DFT results

* MgAlGeN3 (P21), compare: mixture: BEEF-vdW energy of formation ΔE$_{f}$ at the BEEF-vdW level -0.808 eV/atom, BEEF-vdW ensemble spread in E$_{form}$ 0.234 eV/atom, spread of ΔE = E − E(competing-phase mixture) 4 meV per atom, fraction of the ensemble in which it is lower in energy than the mixture of competing phases 11 %
* orthorhombic Al3 Hf1 Si1 (Pmmn), compare: mixture: BEEF-vdW energy of formation ΔE$_{f}$ at the BEEF-vdW level -0.299 eV/atom, BEEF-vdW ensemble spread in E$_{form}$ 0.043 eV/atom, spread of ΔE = E − E(competing-phase mixture) 40 meV per atom, fraction of the ensemble in which it is lower in energy than the mixture of competing phases 32 %
* orthorhombic Ag2 O5 Pt1 Zr1 (Pnma), compare: mixture: BEEF-vdW energy of formation ΔE$_{f}$ at the BEEF-vdW level -1.342 eV/atom, BEEF-vdW ensemble spread in E$_{form}$ 0.208 eV/atom, spread of ΔE = E − E(competing-phase mixture) 25 meV per atom, fraction of the ensemble in which it is lower in energy than the mixture of competing phases 65 %
* trigonal Ga1 Ni1 Te2 (P3m1), compare: mixture: BEEF-vdW energy of formation ΔE$_{f}$ at the BEEF-vdW level -0.239 eV/atom, BEEF-vdW ensemble spread in E$_{form}$ 0.085 eV/atom, spread of ΔE = E − E(competing-phase mixture) 26 meV per atom, fraction of the ensemble in which it is lower in energy than the mixture of competing phases 2 %
* FeCoAl3 (I4mm), compare: mixture: BEEF-vdW energy of formation ΔE$_{f}$ at the BEEF-vdW level -0.405 eV/atom, BEEF-vdW ensemble spread in E$_{form}$ 0.056 eV/atom, spread of ΔE = E − E(competing-phase mixture) 5 meV per atom, fraction of the ensemble in which it is lower in energy than the mixture of competing phases 0.00 %
* cubic Ge1 Nb7 (F4$_{1}$32), compare: mixture: BEEF-vdW energy of formation ΔE$_{f}$ at the BEEF-vdW level -0.158 eV/atom, BEEF-vdW ensemble spread in E$_{form}$ 0.061 eV/atom, spread of ΔE = E − E(competing-phase mixture) 25 meV per atom, fraction of the ensemble in which it is lower in energy than the mixture of competing phases 50 %
* orthorhombic Al3 La1 Rh1 Si2 Y2 (Amm2), compare: mixture: BEEF-vdW energy of formation ΔE$_{f}$ at the BEEF-vdW level -0.789 eV/atom, BEEF-vdW ensemble spread in E$_{form}$ 0.084 eV/atom, spread of ΔE = E − E(competing-phase mixture) 11 meV per atom, fraction of the ensemble in which it is lower in energy than the mixture of competing phases 5 %
* rhombohedral Fe4 S3 (R3c), compare: mixture: BEEF-vdW energy of formation ΔE$_{f}$ at the BEEF-vdW level -0.277 eV/atom, BEEF-vdW ensemble spread in E$_{form}$ 0.110 eV/atom, spread of ΔE = E − E(competing-phase mixture) 54 meV per atom, fraction of the ensemble in which it is lower in energy than the mixture of competing phases 3 %
* hexagonal As3 Co1 Mo2 (P6$_{3}$/mmc), compare: mixture: BEEF-vdW energy of formation ΔE$_{f}$ at the BEEF-vdW level -0.176 eV/atom, BEEF-vdW ensemble spread in E$_{form}$ 0.134 eV/atom, spread of ΔE = E − E(competing-phase mixture) 49 meV per atom, fraction of the ensemble in which it is lower in energy than the mixture of competing phases 20 %
* Sc3ZrN (P63/mmc), compare: mixture: BEEF-vdW energy of formation ΔE$_{f}$ at the BEEF-vdW level -0.755 eV/atom, BEEF-vdW ensemble spread in E$_{form}$ 0.107 eV/atom, spread of ΔE = E − E(competing-phase mixture) 9 meV per atom, fraction of the ensemble in which it is lower in energy than the mixture of competing phases 8 %
* Ir2VO7 (Cc), compare: mixture: BEEF-vdW energy of formation ΔE$_{f}$ at the BEEF-vdW level -1.225 eV/atom, BEEF-vdW ensemble spread in E$_{form}$ 0.261 eV/atom, spread of ΔE = E − E(competing-phase mixture) 29 meV per atom, fraction of the ensemble in which it is lower in energy than the mixture of competing phases 5 %
* orthorhombic N2 O3 Ti4 (Immm), compare: mixture: BEEF-vdW energy of formation ΔE$_{f}$ at the BEEF-vdW level -2.328 eV/atom, BEEF-vdW ensemble spread in E$_{form}$ 0.235 eV/atom, spread of ΔE = E − E(competing-phase mixture) 18 meV per atom, fraction of the ensemble in which it is lower in energy than the mixture of competing phases 44 %
* triclinic S6 Sn1 (P$\bar{1}$), compare: mixture: BEEF-vdW (remark: relaxed again to a c axis 8% longer than its try's) energy of formation ΔE$_{f}$ at the BEEF-vdW level -0.148 eV/atom, BEEF-vdW ensemble spread in E$_{form}$ 0.031 eV/atom, spread of ΔE = E − E(competing-phase mixture) 6 meV per atom, fraction of the ensemble in which it is lower in energy than the mixture of competing phases 0.00 %
* BaMgO2 (P3121), compare: mixture: BEEF-vdW energy of formation ΔE$_{f}$ at the BEEF-vdW level -2.648 eV/atom, BEEF-vdW ensemble spread in E$_{form}$ 0.332 eV/atom, spread of ΔE = E − E(competing-phase mixture) 19 meV per atom, fraction of the ensemble in which it is lower in energy than the mixture of competing phases 2 %
* monoclinic N6 Ta3 Ti1 (C2), compare: mixture: BEEF-vdW energy of formation ΔE$_{f}$ at the BEEF-vdW level -1.058 eV/atom, BEEF-vdW ensemble spread in E$_{form}$ 0.220 eV/atom, spread of ΔE = E − E(competing-phase mixture) 15 meV per atom, fraction of the ensemble in which it is lower in energy than the mixture of competing phases 0.00 %
* orthorhombic C2 S1 Ti5 (Cmcm), compare: mixture: BEEF-vdW energy of formation ΔE$_{f}$ at the BEEF-vdW level -0.870 eV/atom, BEEF-vdW ensemble spread in E$_{form}$ 0.142 eV/atom, spread of ΔE = E − E(competing-phase mixture) 5 meV per atom, fraction of the ensemble in which it is lower in energy than the mixture of competing phases 44 %
* orthorhombic Mg3 N5 P1 Si1 (Pna2$_{1}$), compare: mixture: BEEF-vdW energy of formation ΔE$_{f}$ at the BEEF-vdW level -0.989 eV/atom, BEEF-vdW ensemble spread in E$_{form}$ 0.210 eV/atom, spread of ΔE = E − E(competing-phase mixture) 2 meV per atom, fraction of the ensemble in which it is lower in energy than the mixture of competing phases 3 %
* rhombohedral Be17 Ru2 (R$\bar{3}$m), compare: mixture: BEEF-vdW energy of formation ΔE$_{f}$ at the BEEF-vdW level -0.180 eV/atom, BEEF-vdW ensemble spread in E$_{form}$ 0.028 eV/atom, spread of ΔE = E − E(competing-phase mixture) 33 meV per atom, fraction of the ensemble in which it is lower in energy than the mixture of competing phases 53 %